Computed values

CoSi2 in Fm-3m, randomly placed Co atoms on Si sites, 5.8 per 100 lattice sites, or 9% of the Si sites, begun with parallel moments
functional: PBEsol
shortest Co–Co distance: 2.25 Å
minimum interatomic distance r_min for Co-Si pairs: 2.25 Å
shortest Si–Si distance: 2.61 Å